{"compound": "CuHg2I6K", "space_group": "#5", "method": "r2SCAN+rVV10", "calculated density [g/cm3]": 5.07, "energy relative to competing phases [meV/atom]": 47, "atomization energy per atom [eV/atom]": 2.06}
{"compound": "MgPtSn", "space_group": "F-43m", "method": "DFT-r2SCAN", "calculated density [g/cm3]": 8.99, "energy relative to competing phases [meV/atom]": -35, "atomization energy per atom [eV/atom]": 4.28, "total density of states (TDOS) at E_F [per eV per atom]": 0.41}
{"compound": "BiGaO3", "space_group": "Cm", "method": "DFT-r2SCAN", "calculated density [g/cm3]": 8.33, "energy relative to competing phases [meV/atom]": 28, "atomization energy per atom [eV/atom]": 4.40}
{"compound": "BaAs2", "space_group": "Pc", "method": "r2SCAN+rVV10", "calculated density [g/cm3]": 5.40, "energy relative to competing phases [meV/atom]": -3, "atomization energy per atom [eV/atom]": 3.77}